DFT results

1. Pt4In7Sn (P-43m): PET-OMAD-S (machine-learned potential) S-wave velocity of the polycrystalline material 1.566 km/s, θD from elastic constants 188.8 K
2. monoclinic Cd4Se2STe (Pm): PBEsol S-wave velocity of the polycrystalline material 1.633 km/s, θD from elastic constants 179.1 K
3. monoclinic K3Bi3Te2SSe3 (Cm): PBEsol S-wave velocity of the polycrystalline material 1.801 km/s, θD from elastic constants 189.1 K
4. orthorhombic InAl2Sb3 (Pmn21): PBEsol S-wave velocity of the polycrystalline material 2.331 km/s, θD from elastic constants 246.1 K
5. orthorhombic Rb2CaBrClI2 (Immm): rev-vdW-DF2 S-wave velocity of the polycrystalline material 1.282 km/s, θD from elastic constants 125.7 K
6. monoclinic Pd7PtB4 (Cm): MACE-MPA-0 (machine-learned potential) S-wave velocity of the polycrystalline material 2.180 km/s, θD from elastic constants 310.6 K
7. Al2SSe2 (Cm): PBEsol S-wave velocity of the polycrystalline material 2.404 km/s, θD from elastic constants 277.5 K
8. orthorhombic In2SnO5 (Cmcm): PBEsol S-wave velocity of the polycrystalline material 2.841 km/s, θD from elastic constants 392.6 K